DFT results

CuTi (#187), (11-20) slab, 5.3 Å thick film | DFT (LDA) | work function φ: 3.15 eV
AlTaCSi (R3m), (11-20) surface, 6.1 Å film | DFT-r2SCAN | work function φ: 4.08 eV
CuNi, slab model of the (11-20) surface, film thickness ~7 Å, {110}-oriented with respect to the parent cubic axes | DFT-PBEsol | work function φ: 4.54 eV
3R-RhCuO2, (10-10) slab, 3.6 Å thick film | DFT-PBE | work function φ: 5.42 eV